First-principles data

| Formula | Symmetry | Theory | ε2^inter(0.5 eV) | ε2^inter(0.75 eV) | ε2^inter(1 eV) | ε2^inter(1.25 eV) | ε2^inter(1.5 eV) | ε2^inter(2 eV) |
|---|---|---|---|---|---|---|---|---|
| HfZr2Al | P4/mmm | r²SCAN | 68 | 60 | 53 | 39 | 32 | 23 |